{"formula": "a-InGaZnO₄ cooled at a rate of 3 × 10¹² K/s", "case": "hydroxyl's H at interstitial H (charge +1)", "xc": "LAK on r²SCAN geometries", "remark": "such values missed their lab check, which had only other elements; a learned potential made the glass; some sites include a lasting rearrangement of the glass", "size of the quadrupole coupling C_Q of ²H (mean over 26 sites) [MHz]": 0.233, "size of the quadrupole coupling C_Q of ²H (lowest of 26 sites) [MHz]": 0.140, "size of the quadrupole coupling C_Q of ²H (highest of 26 sites) [MHz]": 0.300, "scatter (1σ) of the size of the quadrupole coupling C_Q of ²H (over 26 sites) [MHz]": 0.041, "size of the quadrupole coupling C_Q of ²H (mean over the 4 sites where its O is bonded to 2 In and 1 Zn) [MHz]": 0.270, "size of the quadrupole coupling C_Q of ²H (mean over the 3 sites where its O is bonded to 1 In and 1 Ga) [MHz]": 0.209}